Simulation summary

compound & symmetry & system & method & remark & result & experiment \\
\hline
LaZnSi & No. 194 & - & PBEsol+U & - & N(E) within ~0.2 eV of E$_{F}$ 0.761 states/eV per atom & - \\
Na$_{2}$PdH$_{6}$ & No. 225 & - & optB88-vdW & - & electron effective mass 0.44 m0 & - \\
Hf$_{3}$NiN & No. 63 & - & optPBE-vdW & - & E$_{form}$ -1.07 eV/atom & - \\
BaCd3Te4 & P4/mmm & on the lattice of BaCa3Te4 & r2SCAN+D4 & - & N(E) within ~0.2 eV of E$_{F}$ 0.401 states/eV per atom & - \\
Cs$_{2}$CaCl$_{2}$I$_{2}$ & No. 139 & - & MACE-MPA-0 (machine-learned potential) & - & bulk elastic modulus 14 GPa & - \\
zinc-blende AlP & No. 216 & +4.5% shear strain between [110] and [001] & r2SCAN+D3(BJ)-ATM & - & total (electronic + ionic) dielectric constant 9.5 & unstrained AlP (cubic, F-43m): static permittivity 9.6 \\
Cu$_{3}$PTe$_{4}$ & No. 215 & - & SG4 & - & N(E) within ~0.2 eV of E$_{F}$ 0.397 states/eV per atom & - \\
Zr2PdAu & P4/mmm & - & GAM & - & ρλ perpendicular to the c-axis 6.465 10⁻¹⁶ Ω m²; ρλ along the c-axis 7.952 10⁻¹⁶ Ω m² & - \\
HfPd$_{2}$Sn & No. 225 & on the lattice of LiPd2Sn & HISS+SOC & - & N(E) within ~0.2 eV of E$_{F}$ 0.254 states/eV per atom; average v$_{F}$ 6.998 10⁵ m/s & - \\
WSSe & R3m & +1% biaxial strain in the (0001) plane & PBEsol on HSE06 bands + SOC & - & μ$_{e}$,⊥(300 K) along the strain-plane normal 23.03 cm²/(V s); isotropically averaged hole mobility (T = 300 K) 452.6 cm²/(V s); hole mobility at 300 K averaged over directions in the strained plane 559.6 cm²/(V s); μ$_{p}$ normal to the strained plane at 300 K 238.4 cm²/(V s) & - \\
ZnHfN$_{2}$ & No. 141 & - & DFT (PBEsol) & - & electron effective mass 0.38 m0 & - \\
orthorhombic ZnGeN$_{2}$ & No. 33 & - & DFT (PBEsol) & - & total (electronic + ionic) dielectric constant 10.6 & - \\
MgZnPb2As4 & I-4 & - & MACE-MPA-0 (machine-learned potential) & without LO-TO splitting & top zone-centre optical mode 307 cm-1 & - \\
MgCd$_{3}$S$_{4}$ & No. 160 & -4.5% biaxial strain in the (10-10) plane & r2SCAN meta-GGA & - & E(ε) − E(0) 25.53 meV atom⁻¹; average in-plane stress (tensile positive) -3.632 GPa & - \\
NaYIn$_{2}$Br$_{6}$ & No. 146 & - & r2SCAN meta-GGA & - & minimum optical phonon frequency ω$_{min}$ at the Γ point (imaginary modes negative) 29.08 cm-1; average electronic part of the relative permittivity 3.708; long-wavelength refractive index n$_{∞}$ averaged over polarisation directions 1.926; birefringence Δn (n$_{e}$ − n$_{o}$) -0.034 & - \\
PtNi$_{3}$ & No. 166 & +1.5% shear strain between [1-100] and [0001] & PBEsol+DMFT & - & calculated VBM–CBM gap 0.00 eV & - \\
YMnRuGe$_{2}$ & No. 22 & - & r2SCAN meta-GGA & - & volume per atom 17.4 Å³/atom & - \\
In$_{7}$AlN$_{8}$ & No. 156 & - & SCAN0 & - & calculated VBM–CBM gap 1.77 eV & - \\
InGaAlAs$_{3}$ & No. 8 & - & vdW-DF-cx & doubtful: it includes the strain energy of another functional's geometry & E$_{form}$ -0.32 eV/atom & - \\
Mg3Rh2Au & Cmmm & - & DFT-LDA & - & volume per atom 14.9 Å³/atom & - \\
ZrIrGa$_{5}$ & No. 123 & - & DFT (PBEsol) & - & E$_{form}$ -0.50 eV/atom & - \\
Ba2SrCaCu & P4/mmm & - & optB86b-vdW & - & N(E) within ~0.2 eV of E$_{F}$ 0.949 states/eV per atom & - \\
Mg$_{2}$NBr & No. 160 & - & PET-OMat-S (machine-learned potential) & doubtful: the cell is unstable against strain in DFT & C11 174.7 GPa; C12 44.73 GPa; C13 7.45 GPa; C33 140.5 GPa; C44 -58.46 GPa & - \\
Ca$_{2}$Ti$_{2}$SnSiO$_{10}$ & No. 5 & +2.25% biaxial strain in the (010) plane & DSH & - & calculated minimum direct energy gap 5.855 eV & - \\